monoclinic zirconia, Zn substituting for Zr, charge -1, spin 1/2, about C1 symmetry, nucleus: Zr with 7 O at 2.08 to 2.20 Å, 2.08 Å from the atom with the most spin by HSE06 (remark: this charge is never the stable one; the isotropic part lacks core polarization) → axial ⁹¹Zr hyperfine coupling b (A∥ = a + 2b) -0.45 MHz
HfZrO4 (space group Pc), F on O's site next to F on O's site, polar orthorhombic phase, Hf and Zr in alternate (001) planes, charge -1, spin 1/2, on the O site with 1 Hf and 2 Zr at a mean 2.11 Å and the O site with 1 Hf and 2 Zr at a mean 2.11 Å, about C1 symmetry, nucleus: Zr with 6 O at 2.09 to 2.55 Å and 1 F at 2.14 Å, 3.31 Å from the atom with the most spin by r2SCAN on HSE06 geometries (remark: hardly checked against measurements for such a metal; this charge is never the stable one; the orbital term is left out, and may be large; the isotropic part lacks core polarization; in a test radical the isotropic part was over 25% off the all-electron value) → axial ⁹¹Zr hyperfine coupling b (A∥ = a + 2b) -7.85 MHz